First-principles data

monoclinic ZnGeN₂ (P2₁/c, #14) by PBE => shortest distance from Zn to another atom 2.004 Å